DFT results

r²SCAN ΔSCF on r²SCAN+rVV10 geometries run on hydroxylated monoclinic HfO2(-111), with 2.3 terminal OH and 2.3 bridging OH per nm², surface Hf atom (bonded to 7 O; 1.6 Å below the adsorbate-free surface's top heavy atom) beside reacted SiMe3Cl (split into C3H9Si (on O) and Cl (on Hf)), coverage 0.76 per nm² (remark: its lab check passed, but had no case like this; its calibration, in a metal, may not carry over; other products may be lower; less sure for a transition metal in a compound) finished: Hf 4f7/2 XPS peak position on a binding-energy scale zeroed at the adsorbate-free surface's vacuum level and calibrated with one measured line = 21.55 eV
r²SCAN ΔSCF on r²SCAN+rVV10 geometries run on (101)-oriented α-cristobalite SiO2 with a single-silanol surface concentration of 4.9 × 10¹⁴ cm⁻², Hf atom (in C6H15HfO3; bonded to 3 O, and to 2 O of the surface) of the adsorbed product of the step O-H* + Hf(OEt)4 → O-Hf(OEt)3* + EtOH, coverage 0.61 per nm² (remark: its lab check passed, but had no case like this; its calibration, in a metal, may not carry over; the product may have lower forms; less sure for a transition metal in a compound) finished: Hf 4f7/2 XPS peak position on a binding-energy scale zeroed at the adsorbate-free surface's vacuum level and calibrated with one measured line = 21.72 eV
RPBE ΔSCF on r²SCAN+rVV10 geometries run on gaseous dichlorobis(cyclopentadienyl)hafnium (HfCp2Cl2), Hf atom (bonded to 2 Cl and 10 C), isolated molecule (remark: its lab check passed, but lacked some of these elements; its calibration, in a metal, may not carry over; less sure for a transition metal in a compound) finished: binding energy Eb of the hafnium 4f7/2 level with respect to the vacuum level on a scale anchored to one measured peak = 21.94 eV
HSE06 ΔSCF on r²SCAN+rVV10 geometries run on ZrO2(-111) (monoclinic, clean surface), Hf atom (bonded to 4 N, and to 2 O of the surface) of intact adsorbed Hf(NMe2)4, coverage 0.75 per nm² (remark: its lab check passed, but had no case like this; its calibration, in a metal, may not carry over; less sure for a transition metal in a compound) finished: Hf 4f7/2 XPS peak position on a binding-energy scale zeroed at the adsorbate-free surface's vacuum level and calibrated with one measured line = 20.40 eV
r²SCAN ΔSCF on r²SCAN+rVV10 geometries run on Si(100)-(2×1):H with H–Si–Si–H dimers, Hf atom (bonded to 4 Cl and H) of intact adsorbed HfCl4, coverage 0.85 per nm² (remark: its lab check passed, but had no case like this; its calibration, in a metal, may not carry over; less sure, as electrons probably drifted into a level that the hole pulls down; less sure for a transition metal in a compound) finished: Hf 4f7/2 XPS peak position on a binding-energy scale zeroed at the adsorbate-free surface's vacuum level and calibrated with one measured line = 22.47 eV
r²SCAN ΔSCF on r²SCAN+rVV10 geometries run on amorphous Ta2O5 bearing 4.7 OH groups per square nanometer, Hf atom (in Cl2HHfO; bonded to O and 2 Cl, and to 3 O of the surface) of the adsorbed product of the step O-HfCl3* + H2O → O-HfCl2(OH)* + HCl (earlier: HfCl4 binds at O-H and loses Cl as HCl), coverage 0.79 per nm² (remark: its lab check passed, but had no case like this; one small patch, and a learned potential made the glass; the surface is metastable, as it has a lower form; its calibration, in a metal, may not carry over; the product may have lower forms; less sure for a transition metal in a compound) finished: Hf 4f7/2 XPS peak position on a binding-energy scale zeroed at the adsorbate-free surface's vacuum level and calibrated with one measured line = 21.70 eV
HSE06 ΔSCF on r²SCAN+rVV10 geometries run on Si0.5Ge0.5(100) with all dimers as OH–Si–Ge–H, alternating in orientation along the row, Hf atom (in Cl3Hf; bonded to 3 Cl, and to O of the surface) of the adsorbed product of the step O-H* + HfCl4 → O-HfCl3* + HCl, coverage 0.82 per nm² (remark: its lab check passed, but had no case like this; one random arrangement of the alloy; its calibration, in a metal, may not carry over; the product may have lower forms; less sure, as electrons probably drifted into a level that the hole pulls down; less sure for a transition metal in a compound) finished: Hf 4f7/2 XPS peak position on a binding-energy scale zeroed at the adsorbate-free surface's vacuum level and calibrated with one measured line = 21.99 eV
r²SCAN ΔSCF on r²SCAN+rVV10 geometries run on adsorbate-free (111) surface of CoSi2 with Si/Co/Si as its top three atomic layers, Hf atom (in Cl3Hf; bonded to 3 Cl, and to 4 Si and 3 Co of the surface) of reacted HfCl4 (split into Cl3Hf (on Co and Si) and Cl (on Co and Si)), coverage 0.91 per nm² (remark: its lab check passed, but had no case like this; its calibration, in a metal, may not carry over; other products may be lower; less sure for a transition metal in a compound) finished: Hf 4f7/2 BE (vs. EF, one-point calibration to experiment) = 15.64 eV
RPBE ΔSCF on r²SCAN+rVV10 geometries run on pristine TiN (100) facet, Hf atom (bonded to 3 N and 5 C, and to N of the surface) of intact adsorbed HfCp(NMe2)3, coverage 0.86 per nm² (remark: its lab check passed, but had no case like this; its calibration, in a metal, may not carry over; less sure for a transition metal in a compound) finished: Hf 4f7/2 BE (vs. EF, one-point calibration to experiment) = 16.30 eV
r²SCAN ΔSCF on r²SCAN+rVV10 geometries run on AlN(10-10) slab with each top Al terminated by a single NH2 and each top N by a single H, Hf atom (in C6H18HfN3; bonded to 3 N, and to 2 N of the surface) of the adsorbed product of the step N-H* + Hf(NMe2)4 → N-Hf(NMe2)3* + HNMe2, coverage 1.08 per nm² (remark: its lab check passed, but had no case like this; its calibration, in a metal, may not carry over; the product may have lower forms; less sure for a transition metal in a compound) finished: Hf 4f7/2 XPS peak position on a binding-energy scale zeroed at the adsorbate-free surface's vacuum level and calibrated with one measured line = 19.05 eV
HSE06 ΔSCF on r²SCAN+rVV10 geometries run on hydroxylated α-Al2O3(0001), with 15.3 bridging OH per nm², Hf atom (in C12H30HfN3; bonded to 3 N, and to 3 O of the surface) of the adsorbed product of the step O-H* + Hf(NEt2)4 → O-Hf(NEt2)3* + HNEt2, coverage 0.73 per nm² (remark: its lab check passed, but had no case like this; its calibration, in a metal, may not carry over; the product may have lower forms; less sure for a transition metal in a compound) finished: Hf 4f7/2 XPS peak position on a binding-energy scale zeroed at the adsorbate-free surface's vacuum level and calibrated with one measured line = 19.46 eV
PBEsol ΔSCF on r²SCAN+rVV10 geometries run on pristine molybdenum (110) substrate, Hf atom (bonded to 10 C and 2 Cl, and to 2 Mo of the surface) of intact adsorbed HfCp2Cl2, coverage 0.89 per nm² (remark: its lab check passed, but had no case like this; its calibration, in a metal, may not carry over; at best metastable, as a reacted form is lower; less sure for a transition metal in a compound) finished: Hf 4f7/2 BE (vs. EF, one-point calibration to experiment) = 16.09 eV
r²SCAN ΔSCF on r²SCAN+rVV10 geometries run on pristine ruthenium (0001) substrate, Hf atom (bonded to 4 O, and to Ru of the surface) of intact adsorbed Hf(OMe)4, coverage 0.99 per nm² (remark: its lab check passed, but had no case like this; its calibration, in a metal, may not carry over; less sure for a transition metal in a compound) finished: Hf 4f7/2 BE (vs. EF, one-point calibration to experiment) = 15.22 eV
RPBE ΔSCF on r²SCAN+rVV10 geometries run on gaseous tetramethoxohafnium (Hf(OMe)4), Hf atom (bonded to 4 O), isolated molecule (remark: its lab check passed, but lacked some of these elements; its calibration, in a metal, may not carry over; less sure for a transition metal in a compound) finished: binding energy Eb of the hafnium 4f7/2 level with respect to the vacuum level on a scale anchored to one measured peak = 21.25 eV
PBEsol ΔSCF on r²SCAN+rVV10 geometries run on bare Cu(111), Hf atom (bonded to 4 Br, and to 3 Cu of the surface) of intact adsorbed HfBr4, coverage 1.14 per nm² (remark: its lab check passed, but had no case like this; its calibration, in a metal, may not carry over; less sure for a transition metal in a compound) finished: Hf 4f7/2 BE (vs. EF, one-point calibration to experiment) = 15.72 eV
PBEsol ΔSCF on r²SCAN+rVV10 geometries run on β-Si3N4(0001) with 6.0 NH2 and 6.0 NH per nm², Hf atom (in H7HfIN3Si; bonded to 3 N, and to 4 N of the surface) of the adsorbed product of the step Hf-N-H* + SiH2I2 → Hf-N-SiH2I* + HI (earlier: HfCl4 binds at N-H and loses Cl as HCl, then NH3 replaces the grafted group's Cl with NH2, releasing HCl (three times)), coverage 0.67 per nm² (remark: its lab check passed, but had no case like this; its calibration, in a metal, may not carry over; the product may have lower forms; less sure for a transition metal in a compound) finished: Hf 4f7/2 XPS peak position on a binding-energy scale zeroed at the adsorbate-free surface's vacuum level and calibrated with one measured line = 19.00 eV
r²SCAN ΔSCF on r²SCAN+rVV10 geometries run on (0001)-oriented 4H-SiC with a single OH attached to every outermost silicon atom, Hf atom (bonded to 4 I, and to 3 O of the surface) of intact adsorbed HfI4, coverage 1.02 per nm² (remark: its lab check passed, but had no case like this; an idealized termination; its calibration, in a metal, may not carry over; less sure for a transition metal in a compound) finished: Hf 4f7/2 XPS peak position on a binding-energy scale zeroed at the adsorbate-free surface's vacuum level and calibrated with one measured line = 21.68 eV
HSE06 ΔSCF on r²SCAN+rVV10 geometries run on MgO(111) after surface hydroxylation, with 13.1 OH/nm² in bridging positions, Hf atom (in Cl3Hf; bonded to 3 Cl, and to 3 O of the surface) of the adsorbed product of the step O-H* + HfCl4 → O-HfCl3* + HCl, coverage 1.09 per nm² (remark: its lab check passed, but had no case like this; its calibration, in a metal, may not carry over; the product may have lower forms; less sure for a transition metal in a compound) finished: Hf 4f7/2 XPS peak position on a binding-energy scale zeroed at the adsorbate-free surface's vacuum level and calibrated with one measured line = 19.38 eV